Calculated properties

formula & symmetry & system & functional & result & experimental value \\
\hline
cubic Fe$_{2}$MoSi & Fm$\bar{3}$m, #225 & - & r²SCAN & maximum magnetic moment on an individual atom 1.99 Bohr magnetons; μ_0M_s 0.00 T; absolute spin polarisation at the Fermi level 0.00 %; ferromagnetic stabilization energy relative to the lowest competing magnetic order -92.3 meV per magnetic atom & - \\
scheelite-type CaMoO$_{4}$ & - & - & r2SCAN+U & K$_{0}$ 85 GPa & bulk modulus = 83 GPa \\
trigonal In$_{2}$Se$_{3}$ & P31m, #157 & non-spin-polarized & r2SCAN+rVV10 & crystallographic density D$_{x}$ 5.62 g cm⁻³; cohesive energy (E$_{coh}$) 3.31 eV/atom & In2Se3 (hexagonal): density = 5.8 g/cm³ (298 K); In2Se3 (phase not stated): cohesive energy = 3.05 eV per atom (heats of formation) \\
trigonal K$_{4}$Pd$_{3}$S$_{2}$ & P$\bar{3}$m1, #164 & - & r²SCAN & magnetization M 0.00 μ_B/atom & - \\